Simulation summary

According to DFT (r2SCAN), Al₂ScYN₄ (P4/mmm) has a volume of 11 A^3/atom.